DFT results

rhombohedral LaAlO₃ in R3̄c, No. 167, interstitial vanadium diffusion, path: the lowest for long-range travel along one line, charge +2 | DFT (PBEsol) (remark: rough, as the host's stress is far from linear; a rival form or path lies close; the supercell may bias an open shell's anisotropy; not checked against measurements) | biaxial strain sensitivity of the activation energy for migration, (001) plane, tension positive -157 meV/% | minimum strain derivative of the migration barrier over orientations, uniaxial stress along [100] (tensile strain positive) -292 meV/% | max. dE_m/dε over orientations (uniaxial stress ∥ [100], tensile ε > 0) 154 meV/%